{"formula": "Si adatom on Si-terminated fluorite CoSi2(311)", "case": "ideal cut, lowest-energy termination", "xc": "r²SCAN", "remark": "not checked against measurements; this ideal face wouldn't be stable in equilibrium", "magnitude of the imaginary frequency at the saddle point, along [01̄1] [THz]": 1.1}
{"formula": "Pd_ad on Pd/Si-terminated Pd₂Si(112̄1) (Fe₂P type)", "case": "top atoms shifted to the lowest form found in the cut's own cell", "xc": "r²SCAN", "remark": "not checked against measurements; the crystal distorts easily, so it may depend on the cell; the path runs obliquely to this direction", "modulus of the imaginary normal-mode frequency at the saddle-point configuration, across [112̄] [THz]": 0.8}